Simulation summary

V3W in Fm-3m was studied in PET-OMat-S (machine-learned potential), where its softest optical mode frequency at q = 0 (negative if unstable) equals 181.6 1/cm.
Within DFT (LDA), HgScAu2Si2 in P-6m2 is found to have a ΔH<sub>f</sub> of -0.4 eV/atom.
CrMo<sub>4</sub>Nb<sub>3</sub> in P4/mmm, No. 123 was studied in DFT-r2SCAN (remark: without LO-TO splitting), where its maximum zone-center phonon frequency (no LO-TO splitting) equals 309 1/cm.
Within r²SCAN+D3(BJ), AlKTe<sub>2</sub> in C2/c, No. 15 (remark: without LO-TO splitting) is found to have a maximum zone-center phonon frequency (no LO-TO splitting) of 357 1/cm.